Simulation summary

crystal & symmetry & method & remark & result & lab value \\
\hline
Ag4Cu & No. 129 & r2SCAN meta-GGA & - & unscreened plasma energy of free electrons 8.79 eV; least unscreened plasma energy over polarisations 8.45 eV; plasmonic quality −ε1/ε2 at 633 nm 7.2; sunlight absorbed by an opaque piece 11 %; daylight through a 10 nm film 56 %; width of hyperbolic range 0.00 eV & - \\
Ir4La2Si3Ta & No. 115 & r2SCAN meta-GGA & - & field gradient Vzz (La) 7.61 ×10²¹ V/m²; field gradient's asymmetry (La) 0.31; quadrupole coupling size (La) 37.9 MHz; highest NQR line (La) 8.05 MHz; field gradient Vzz (Ta) 12.4 ×10²¹ V/m²; field gradient's asymmetry (Ta) 0.00 & - \\
VMoCoPt & Pmmm & r2SCAN meta-GGA & - & electrons per atom (filled shells, V 3d) 3.9; band centre from the Fermi level (filled shells, V 3d) -2.04 eV; electrons per atom (filled shells, Mo 4d) 5.4; band centre from the Fermi level (filled shells, Mo 4d) -2.76 eV; electrons per atom (filled shells, Co 3d) 7.8; band centre from the Fermi level (filled shells, Co 3d) -2.16 eV & - \\
cubic Laves phase LaOs2 & - & r2SCAN meta-GGA & - & calculated band gap 0.00 eV & band gap = 0 eV (C15, a metal, no gap) \\
IrNiSc2 & No. 123 & r2SCAN meta-GGA & - & electrons per atom (filled shells, Sc 3d) 1.9; band centre from the Fermi level (filled shells, Sc 3d) -2.62 eV; electrons per atom (filled shells, Ni 3d) 8.9; band centre from the Fermi level (filled shells, Ni 3d) -1.97 eV; electrons per atom (filled shells, Ir 5d) 8.1; band centre from the Fermi level (filled shells, Ir 5d) -3.13 eV & - \\
Y3InGe & Fmm2 & r2SCAN meta-GGA & - & net magnetic moment 0.06 μB per atom & - \\
Al7La & No. 225 & r2SCAN meta-GGA & - & wavelength (dip in reflectance) 650 nm; reflectance (dip in reflectance) 70 % & - \\
La3RuSi2 & No. 62 & r2SCAN meta-GGA & - & states at the Fermi level per eV per atom of its element (La 5d) 0.55; states at the Fermi level per eV per atom of its element (La 4f) 0.078; states at the Fermi level per eV per atom of its element (Ru 4d) 0.82; states at the Fermi level per eV per atom of its element (Si 3p) 0.50 & - \\
CeNiP & No. 194 & r2SCAN meta-GGA & - & states at the Fermi level per eV per atom of its element (Ce 5d) 0.36; states at the Fermi level per eV per atom of its element (Ce 4f) 1.57; states at the Fermi level per eV per atom of its element (Ni 3d) 0.14; states at the Fermi level per eV per atom of its element (P 3p) 0.070 & - \\
TaRhSi & Pnma & r2SCAN meta-GGA & - & electrons per atom (filled shells, Ta 5d) 4.0; band centre from the Fermi level (filled shells, Ta 5d) -2.83 eV; electrons per atom (filled shells, Rh 4d) 8.3; band centre from the Fermi level (filled shells, Rh 4d) -3.57 eV; electrons per atom (filled shells, Si 3p) 2.9; band centre from the Fermi level (filled shells, Si 3p) -4.32 eV & - \\
ErF6Rb2Tl & No. 14 & r2SCAN meta-GGA & 4f levels left out & energy above hull 34 meV/atom; density 5.33 g/cm³ & - \\
As2BiSe3Y6 & No. 12 & r2SCAN+rVV10 & - & nearest neighbours (Y–As) 2.85 Å; nearest neighbours (Y–Se) 2.85 Å; nearest neighbours (Y–Bi) 3.02 Å & - \\
As6BaBe8 & No. 148 & r2SCAN meta-GGA & - & hole mass (in the ab plane) 0.32 m_e; hole mass (along c) 0.91 m_e & - \\
FeHLi3O8P2 & No. 2 & r2SCAN+U & - & net magnetic moment 0.00 μB per atom & - \\
Ag3O8P2 & No. 2 & r2SCAN meta-GGA & - & formation energy -1.37 eV per atom & - \\
Zn & No. 12 & r2SCAN meta-GGA & - & interband ε2 (0.5 eV) 28; interband ε2 (0.75 eV) 10; interband ε2 (1 eV) 18; interband ε2 (1.25 eV) 26; interband ε2 (1.5 eV) 36; interband ε2 (2 eV) 55 & - \\
Cs2Mg3SiAs4 & C222 & r2SCAN+rVV10 shifted to the HSE06 gap & - & refractive index at 589 nm (along a) 3.08; refractive index at 589 nm (along b) 2.90; refractive index at 589 nm (along c) 3.08 & - \\
BaIn12Ir6 & No. 166 & r2SCAN meta-GGA & - & states at the Fermi level 0.35 per eV per atom & - \\
V5W11 & P4/mmm & r2SCAN meta-GGA & - & absorption of a small sphere in water (400 to 700 nm) 11 μm²/μm³; absorption of a small sphere in water (700 to 1350 nm) 4.3 μm²/μm³ & - \\
AlBa2O12Te3 & No. 166 & r2SCAN meta-GGA & - & electrons per atom (filled shells, Te 5p) 1.3; band centre from the Fermi level (filled shells, Te 5p) -8.59 eV; electrons per atom (filled shells, O 2p) 4.9; band centre from the Fermi level (filled shells, O 2p) -5.51 eV & - \\
MnInAlS4 & Imma & r2SCAN meta-GGA & - & electrons per atom (filled shells, Mn 3d) 5.3; band centre from the valence band top (filled shells, Mn 3d) -2.87 eV; electrons per atom (filled shells, In 5s) 0.9; band centre from the valence band top (filled shells, In 5s) -7.12 eV; electrons per atom (filled shells, In 5p) 1.6; electrons per atom (filled shells, Al 3p) 1.5 & - \\
F6K2NiRh & No. 139 & r2SCAN+U & - & formation energy -2.37 eV per atom & - \\
BaRh2Sb & No. 166 & r2SCAN+rVV10 & - & resistivity times mean free path along worst axis 75.1 ×10⁻¹⁶ Ω m² & - \\
Bi2CrO6Zn & No. 1 & HSE06 hybrid DFT & - & calculated least direct gap 2.21 eV; calculated band gap with spin-orbit coupling 1.87 eV & - \\
Ag3NbSe4 & No. 215 & r2SCAN+rVV10 & - & mean Bader basin volume (Ag) 23.3 Å³; mean Bader basin volume (Nb) 14.9 Å³; mean Bader basin volume (Se) 35.1 Å³ & - \\
GePdPt2 & No. 69 & r2SCAN meta-GGA & - & field gradient Vzz (Pd) -7.43 ×10²¹ V/m²; field gradient's asymmetry (Pd) 0.87; quadrupole coupling size (Pd) 119 MHz; highest NQR line (Pd) 32.1 MHz; field gradient Vzz (Ge) -6.23 ×10²¹ V/m²; field gradient's asymmetry (Ge) 0.20 & - \\
Al2VBr8 & C2/c & r2SCAN+U+rVV10 shifted to the HSE06 gap & - & onset of direct absorption at 1 per μm 5.23 eV; calculated onset above band gap 0.93 eV; onset of direct absorption at 10 per μm 5.61 eV; direct absorption at 589 nm 0.00 per μm; efficiency of an ideal solar cell 0.5 μm thick by direct absorption 0.0 % & - \\
Ru2ZnZr3 & No. 123 & r2SCAN meta-GGA & - & interband ε2 (0.5 eV) 52; interband ε2 (0.75 eV) 43; interband ε2 (1 eV) 37; interband ε2 (1.25 eV) 34; interband ε2 (1.5 eV) 38; interband ε2 (2 eV) 25 & - \\
CrMgO7P2 & No. 2 & r2SCAN+U & - & electrons per atom (filled shells, Cr 3d) 4.4; band centre from the valence band top (filled shells, Cr 3d) -1.32 eV; electrons per atom (filled shells, P 3p) 1.0; band centre from the valence band top (filled shells, P 3p) -7.40 eV; electrons per atom (filled shells, O 2p) 4.9; band centre from the valence band top (filled shells, O 2p) -5.27 eV & - \\
AsCrS & No. 198 & r2SCAN meta-GGA & - & quadrupole coupling size (As) 276 MHz; highest NQR line (As) 138 MHz; field gradient Vzz (S) 10.6 ×10²¹ V/m²; field gradient's asymmetry (S) 0.00; quadrupole coupling size (S) 17.8 MHz; highest NQR line (S) 8.88 MHz & - \\
HgNi2I6 & P-31m & r2SCAN+U+rVV10 & - & formation energy -0.27 eV per atom & - \\
Mo2N & No. 194 & HSE06 hybrid DFT & - & calculated band gap 0.00 eV & Mo2N (phase not stated): band gap = 0 eV (a metal, no gap) \\